compound & system & method & stretched C-H bond length in the TS geometry (bond breaking) [Å] & magnitude of the imaginary frequency at the transition state in the rigid-slab approximation [cm^-1] & net Bader charge of the adsorbate at the transition state [e] & ZPE correction to the forward barrier [eV] \\
\hline
CH$_{3}$OH(ads) → CH$_{2}$OH(ads) + H(ads) on Me-amd-precovered (2.4 nm⁻²) Ru(10$\bar{1}$5) & 1.69 nm² cell, Me-amd: N,N'-dimethylacetamidinate & rev-vdW-DF2 & 1.48 & 940 & -0.18 & -0.17 \\